{"compound": "W2B2C", "space_group": "P6_3/mmc", "method": "DFT-r2SCAN", "net magnetic moment [μB/atom]": 0.0}
{"compound": "HfMgN2", "space_group": "P-6", "method": "DFT-r2SCAN", "net magnetic moment [μB/atom]": 0.0}
{"compound": "Ag2Zr5H8", "space_group": "I4/mmm", "method": "DFT-PBEsol", "net magnetic moment [μB/atom]": 0.0}
{"compound": "Zr3TeO8", "space_group": "Pc", "method": "DFT-r2SCAN", "net magnetic moment [μB/atom]": 0.0}
{"compound": "HfCeO4", "space_group": "Fd-3m", "method": "DFT-r2SCAN", "net magnetic moment [μB/atom]": 0.0}
{"compound": "MgTe2 (magnesium ditelluride)", "space_group": "Pnnm", "method": "HSEsol", "net magnetic moment [μB/atom]": 0.0}
{"compound": "Ru3As2P", "space_group": "Pnma", "method": "DFT-PBEsol", "net magnetic moment [μB/atom]": 0.0}
{"compound": "OsCa15O16", "space_group": "Im-3m", "method": "DFT-r2SCAN", "net magnetic moment [μB/atom]": 0.0}
{"compound": "ordered Ga0.75Al1.25O3", "space_group": "C2/c", "method": "DFT-HSE06", "net magnetic moment [μB/atom]": 0.0}
{"compound": "Ga18PdLa6Ca5O6S36", "space_group": "P1", "method": "DFT-HSE06", "net magnetic moment [μB/atom]": 0.0}
{"compound": "Zn35OTe27S7", "space_group": "P1", "method": "HSEsol", "net magnetic moment [μB/atom]": 0.0}
{"compound": "Pt2Bi3", "space_group": "R-3", "method": "DFT-r2SCAN", "net magnetic moment [μB/atom]": 0.0}
{"compound": "Au2Ca3Se2", "space_group": "P-3m1", "method": "DFT-r2SCAN", "net magnetic moment [μB/atom]": 0.0}
{"compound": "B2AsP", "space_group": "P-4m2", "method": "DFT-r2SCAN", "net magnetic moment [μB/atom]": 0.0}
{"compound": "ordered MgTe0.875S0.125", "space_group": "P-43m", "method": "HSEsol", "net magnetic moment [μB/atom]": 0.0}
{"compound": "InSCl", "space_group": "F-43m", "method": "r²SCAN+rVV10", "net magnetic moment [μB/atom]": 0.0}